Compound	Symmetry	Case	Method	V/N [Å^3/atom]
IrAs1.5P1.5	Im-3	random mixed crystal	r²SCAN	17.8
Sr0.75Ca0.25WO4	I4_1/a	random mixed crystal	r²SCAN	14.2
CaFe2Cu2Al8	I4/mmm	random alloy	r²SCAN	14.9
Fe0.5Co0.5Si	P2_13	random mixed crystal	r²SCAN	10.7